Simulation summary

the gas-phase dissociation SnH3(NMe2)⁻ → SnH2(NMe2) + H⁻ was studied in ωB97M-V//ωB97X-D3(BJ) (remark: not checked against measurements; the ion is at best metastable), where its reaction energy for dissociation at 0 K equals 2.03 eV.

Within ωB97M-V//ωB97X-D3(BJ), the SnHF2 + H⁺ dissociation channel of isolated SnH2F2⁺ (remark: not checked against measurements) is found to have a reaction energy for dissociation at 0 K of 4.78 eV.

the dissociation of PbH⁻ into Pb⁻ and H in the gas phase was studied in ωB97M-V//ωB97X-D3(BJ) (remark: not checked against measurements), where its reaction energy for dissociation at 0 K equals 2.34 eV.

the gas-phase dissociation Ru(C6H6)(cod)⁻ → Ru(cod)⁻ + C6H6 (cod: 1,5-cyclooctadiene) was studied in ωB97M-V//ωB97X-D3(BJ) (remark: not checked against measurements; the ion is at best metastable), where its reaction energy for dissociation at 0 K equals 2.00 eV.

the gas-phase dissociation CrO2HEt⁻ (rearranged) → Cr(O)HEt + O⁻ was studied in ωB97M-V//ωB97X-D3(BJ) (remark: not checked against measurements; unsure, as CCSD(T) disagrees; the double hybrid and the other functionals disagree), where its reaction energy for dissociation at 0 K equals 6.14 eV.

Within ωB97M-V//ωB97X-D3(BJ), the gas-phase dissociation Zr(NEtMe)4⁻ → Zr(NEtMe)3⁻ + NEtMe (remark: not checked against measurements; more diffuse functions might bind the anion more; the ion is at best metastable) is found to have a reaction energy for dissociation at 0 K of 3.42 eV.

the gas-phase dissociation In(acac)⁻ → In + acac⁻ (acac: acetylacetonato) was studied in ωB97M-V//ωB97X-D3(BJ) (remark: not checked against measurements; the ion is at best metastable), where its reaction energy for dissociation at 0 K equals 1.12 eV.

the gas-phase dissociation Ru(chd)⁺ → Ru + chd⁺ (chd: 1,3-cyclohexadiene) was studied in ωB97M-V//ωB97X-D3(BJ) (remark: not checked against measurements; unsure, as CCSD(T) disagrees; an atom's spin-orbit lowering may be too small), where its reaction energy for dissociation at 0 K equals 4.13 eV.

Within ωB97M-V//ωB97X-D3(BJ), the gas-phase dissociation SnF4(C2H4)⁺ (in loosely held pieces) → SnF4 + C2H4⁺ (remark: not checked against measurements) is found to have a reaction energy for dissociation at 0 K of 0.39 eV.

Within ωB97M-V//ωB97X-D3(BJ), the gas-phase dissociation ZrF4(py)⁺ (in loosely held pieces) → ZrF3(py) + F⁺ (py: pyridine) (remark: not checked against measurements) is found to have a reaction energy for dissociation at 0 K of 14.11 eV.

the gas-phase dissociation In(O)Me⁺ → InO + CH3⁺ was studied in ωB97M-V//ωB97X-D3(BJ) (remark: not checked against measurements), where its reaction energy for dissociation at 0 K equals 3.49 eV.

gas-phase cleavage of Hf(SiH3)Cl3⁺ into HfCl3 and SiH3 with charge retention on SiH3 was studied in ωB97M-V//ωB97X-D3(BJ) (remark: not checked against measurements), where its reaction energy for dissociation at 0 K equals 1.59 eV.

the gas-phase dissociation Te(vinyl)⁻ → Te⁻ + C2H3 was studied in ωB97M-V//ωB97X-D3(BJ) (remark: not checked against measurements), where its reaction energy for dissociation at 0 K equals 2.64 eV.

Within ωB97M-V//ωB97X-D3(BJ), the gas-phase dissociation EtC≡CEt⁺ → CH3CHCCCH2CH3 + H⁺ (parent molecule: 3-hexyne) (remark: not checked against measurements) is found to have a reaction energy for dissociation at 0 K of 8.18 eV.

Within ωB97M-V//ωB97X-D3(BJ), the gas-phase dissociation Mo(NtBu)F2⁺ → Mo(NtBu)F + F⁺ (remark: not checked against measurements) is found to have a reaction energy for dissociation at 0 K of 14.87 eV.

the gas-phase dissociation AlMe2(iBu)⁺ → AlMe2 + iBu⁺ (rearranged) was studied in ωB97M-V//ωB97X-D3(BJ) (remark: not checked against measurements), where its reaction energy for dissociation at 0 K equals 1.61 eV.